Calculations on Co2Si-type distrontium germanide (temperature: 600) with r²SCAN yield a lattice thermal conductivity along the most conductive direction at 600 K (BTE, r2SCAN) of 0.75 W m-1 K-1, an average lattice thermal conductivity κL at 600 K without isotope scattering (Boltzmann transport equation, r2SCAN) of 0.71 W m-1 K-1, a four-phonon (4ph) share of scattering among the phonons responsible for heat transport at 600 K from the Peierls–Boltzmann equation in r2SCAN of 15.8 %, a cutoff MFP giving half of the total lattice thermal conductivity at 600 K by the BTE with the r2SCAN meta-GGA of 4.8 nm, an a-axis lattice thermal conductivity at 600 K (r2SCAN, phonon BTE) of 0.68 W m-1 K-1 and a lattice thermal conductivity along the b axis at 600 K (BTE, r2SCAN) of 0.70 W m-1 K-1. Calculations on triclinic aluminum vanadate (AlVO4) (P-1) with r²SCAN yield a lattice thermal conductivity along the most conductive direction at 600 K (BTE, r2SCAN) of 4.65 W m-1 K-1. Calculations on YAlO3 (Pnma) (temperature: 600) with r²SCAN yield a lattice thermal conductivity along the most conductive direction at 600 K (BTE, r2SCAN) of 6.15 W m-1 K-1, an average lattice thermal conductivity κL at 600 K without isotope scattering (Boltzmann transport equation, r2SCAN) of 5.66 W m-1 K-1, a four-phonon (4ph) share of scattering among the phonons responsible for heat transport at 600 K from the Peierls–Boltzmann equation in r2SCAN of 7.0 %, a cutoff MFP giving half of the total lattice thermal conductivity at 600 K by the BTE with the r2SCAN meta-GGA of 26.3 nm, an a-axis lattice thermal conductivity at 600 K (r2SCAN, phonon BTE) of 5.77 W m-1 K-1 and a lattice thermal conductivity along the b axis at 600 K (BTE, r2SCAN) of 5.02 W m-1 K-1. Calculations on orthorhombic MgSnAsP (I212121) (temperature: 600) with r²SCAN yield a lattice thermal conductivity along the most conductive direction at 600 K (BTE, r2SCAN) of 6.22 W m-1 K-1, an average lattice thermal conductivity κL at 600 K without isotope scattering (Boltzmann transport equation, r2SCAN) of 6.09 W m-1 K-1, a four-phonon (4ph) share of scattering among the phonons responsible for heat transport at 600 K from the Peierls–Boltzmann equation in r2SCAN of 15.88 %, a cutoff MFP giving half of the total lattice thermal conductivity at 600 K by the BTE with the r2SCAN meta-GGA of 97.0 nm, an a-axis lattice thermal conductivity at 600 K (r2SCAN, phonon BTE) of 5.79 W m-1 K-1 and a lattice thermal conductivity along the b axis at 600 K (BTE, r2SCAN) of 6.04 W m-1 K-1. Calculations on cubic tin diselenide (SnSe2) (Fd-3m) (temperature: 600) with r²SCAN yield a lattice thermal conductivity along the most conductive direction at 600 K (BTE, r2SCAN) of 1.87 W m-1 K-1, an average lattice thermal conductivity κL at 600 K without isotope scattering (Boltzmann transport equation, r2SCAN) of 1.88 W m-1 K-1, a four-phonon (4ph) share of scattering among the phonons responsible for heat transport at 600 K from the Peierls–Boltzmann equation in r2SCAN of 8.9 %, a cutoff MFP giving half of the total lattice thermal conductivity at 600 K by the BTE with the r2SCAN meta-GGA of 30.0 nm, an a-axis lattice thermal conductivity at 600 K (r2SCAN, phonon BTE) of 1.87 W m-1 K-1 and a lattice thermal conductivity along the b axis at 600 K (BTE, r2SCAN) of 1.87 W m-1 K-1. With r2SCAN+rVV10, we obtain for chalcopyrite cadmium tin arsenide (temperature: 600) (remark: without scattering by electrons) a lattice thermal conductivity along the most conductive direction at 600 K (BTE, r2SCAN) of 3.33 W m-1 K-1, an average lattice thermal conductivity κL at 600 K without isotope scattering (Boltzmann transport equation, r2SCAN) of 3.32 W m-1 K-1, an a-axis lattice thermal conductivity at 600 K (r2SCAN, phonon BTE) of 3.30 W m-1 K-1, a lattice thermal conductivity along the b axis at 600 K (BTE, r2SCAN) of 3.30 W m-1 K-1 and a κph ∥ c (600 K, BTE, r2SCAN) of 3.33 W m-1 K-1. Calculations on cubic Ba4SiP4 (P-43n) with r²SCAN yield a lattice thermal conductivity along the most conductive direction at 600 K (BTE, r2SCAN) of 1.19 W m-1 K-1. Calculations on SrNb8O14 (Pbam) (temperature: 600) with r²SCAN yield a lattice thermal conductivity along the most conductive direction at 600 K (BTE, r2SCAN) of 2.75 W m-1 K-1, an average lattice thermal conductivity κL at 600 K without isotope scattering (Boltzmann transport equation, r2SCAN) of 2.10 W m-1 K-1, a four-phonon (4ph) share of scattering among the phonons responsible for heat transport at 600 K from the Peierls–Boltzmann equation in r2SCAN of 15.8 %, a cutoff MFP giving half of the total lattice thermal conductivity at 600 K by the BTE with the r2SCAN meta-GGA of 9.2 nm, an a-axis lattice thermal conductivity at 600 K (r2SCAN, phonon BTE) of 1.76 W m-1 K-1 and a lattice thermal conductivity along the b axis at 600 K (BTE, r2SCAN) of 1.73 W m-1 K-1.